DFT results

[PET-OMAD-S+D3(BJ) (machine-learned potential)] ScSbSeTe2 (P1), neutral Te-on-Sb antisite (site 2 of 3), 30-atom cell, from the pure elements: defect formation energy = 0.6 eV
[PET-MAD-S 1.6 (machine-learned potential)] YRh3Sn2 (P6mm), neutral Sn vacancy, 36-atom cell, from the pure elements: defect formation energy = 3.2 eV
[r2SCAN+D3(BJ)] monoclinic Ag₂HgGeS₂Se₂ (C2, No. 5), neutral sulfur-on-selenium antisite defect (S_Se), 32-atom supercell, referenced to the pure elements (remark: doubtful: it includes the strain energy of another functional's geometry): defect formation energy = -0.1 eV
[HSE] tetragonal K₂Ca₂PAs (P4mm, No. 99), neutral calcium vacancy (V_Ca), 24-atom supercell, referenced to the pure elements (remark: doubtful: it includes the strain energy of another functional's geometry): defect formation energy = 4.4 eV
[HSE] tetragonal MoCoGa (I4mm, No. 107), neutral cobalt vacancy (V_Co), 27-atom supercell, referenced to the pure elements (remark: doubtful: it includes the strain energy of another functional's geometry): defect formation energy = 0.8 eV
[r²SCAN] trigonal Hg₂Zn₂SeTe₃ (P3m1, No. 156), neutral mercury vacancy (V_Hg) (next to 1 Se and 3 Te), 32-atom supercell, referenced to the pure elements (remark: doubtful): defect formation energy = 1.2 eV
[HSE] tetragonal La₂Ni₃GaGe₄ (P4̄m2, No. 115), neutral germanium-on-nickel antisite defect (Ge_Ni) (4-fold site), 30-atom supercell, referenced to the pure elements (remark: doubtful: it includes the strain energy of another functional's geometry): defect formation energy = 0.8 eV
[r2SCAN+rVV10] tetragonal Sr₃Ca₄ (I4/mmm, No. 139), neutral strontium vacancy (V_Sr) (next to 6 Ca and 8 Sr), Ca-rich limit, 35-atom supercell: defect formation energy = 1.1 eV
[GGA-PBEsol] Au14CuGe (Amm2), neutral Cu-on-Au antisite (site 2 of 7), 32-atom cell, from the pure elements: defect formation energy = 0.1 eV
[r²SCAN] monoclinic Mo₃ReS₇Te (Pm, No. 6), neutral sulfur vacancy (V_S) (site 2 of 7), 24-atom supercell, referenced to the pure elements (remark: doubtful: it includes the strain energy of another functional's geometry): defect formation energy = 3.3 eV
[HSE] Al4Ti3C6 (R-3m), neutral C vacancy (next to 3 Al and 3 Ti), 52-atom cell, from the pure elements (remark: doubtful: it includes the strain energy of another functional's geometry): defect formation energy = 0.6 eV
[r2SCAN+D3(BJ)] In3Al2P2As3 (Imm2), neutral As-on-Al antisite (next to 4 As), 30-atom cell, from the pure elements (remark: doubtful: it includes the strain energy of another functional's geometry): defect formation energy = 2.6 eV
[PET-OMat-S (machine-learned potential)] monoclinic TiPt₄Pd₃Si₈ (Pm, No. 6), neutral silicon-on-platinum antisite defect (Si_Pt) (site 4 of 4), 32-atom supercell, referenced to the pure elements: defect formation energy = 2.6 eV
[DFT-LDA] tetragonal Cd2KRbAs2 (P4mm), neutral antisite Rb on the K sublattice, 24-atom supercell, referenced to the pure elements (remark: doubtful: it includes the strain energy of another functional's geometry): defect formation energy = 0.0 eV
[r²SCAN] orthorhombic ScFe₁₂ (Immm, No. 71), neutral iron vacancy (V_Fe) (site 1 of 3), Fe-rich limit, 26-atom supercell: defect formation energy = 2.0 eV
[MACE-MPA-0 (machine-learned potential)] trigonal HfNbCN (P3m1, No. 156), neutral hafnium vacancy (V_Hf) (next to 6 N), 32-atom supercell, referenced to the pure elements: defect formation energy = 3.0 eV